Y2CdAg intermetallic (space group #225); TM; theoretical band-gap energy 0.00 eV
HgBeSiGeAs4 (space group #82), periodic 3/3 multilayer; DFT-HSE06; E_f -0.14 eV per atom
B4 MgSe; GLLB-SC; effective mass of electrons 0.24 m₀
CoIrAl2 intermetallic (space group #123), periodic 3/3 multilayer; DFT-PBEsol; V/N 12.4 Å^3/atom
VAg2 (space group C2/m); PET-OMAD-S (machine-learned potential); V/N 15.9 Å^3/atom
MgAu3 (space group Pmmn); PET-OMat-S (machine-learned potential); E_f -0.42 eV per atom
CuAl5 intermetallic (space group #123); DFT-r2SCAN; V/N 15.0 Å^3/atom
NbVRu4Zn2 intermetallic (space group #123), periodic 2/2 multilayer; DFT-r2SCAN; D_calc 10.07 g/cm^3; mean nearest-neighbor separation 2.622 Å; cell length a 3.076 Å; unit-cell edge length c 23.65 Å; mean interatomic distance between vanadium and its 8 nearest neighbouring atoms 2.599 Å; mean interatomic distance between niobium and its 8 nearest neighbouring atoms 2.665 Å